Computed values

H-covered Si(001)-(2×1) with rebonded SB step edges, apart from the reacting sites, reaction GeH4(g) → GeH3* + H* (dissociative adsorption) at the two atoms of the upper terrace's last dimer (bare Si and bare Si), in-plane supercell area 4.73 nm² by transition-state theory on HSE06-D3(BJ)//r²SCAN+rVV10 with a ωB97M-V cluster correction (remark: r2SCAN+rVV10 missed its lab check on barriers) => log10 of the rate of crossing the barrier in s⁻¹ (from the gas at 1 Torr, per free site, 400 °C) 1.8, log10 of the rate of crossing the barrier in s⁻¹ (from the gas at 1 Torr, per free site, 600 °C) 2.1, log10 of the rate of crossing the barrier in s⁻¹ (from the gas at 1 Torr, per free site, 800 °C) 2.3, log10 of the rate of crossing the barrier in s⁻¹ (from the gas at 1 Torr, per free site, 1000 °C) 2.5, log10 of the rate constant of crossing the barrier in s⁻¹ (from the adsorbed state, 400 °C) 9.7, log10 of the rate constant of crossing the barrier in s⁻¹ (from the adsorbed state, 600 °C) 10.2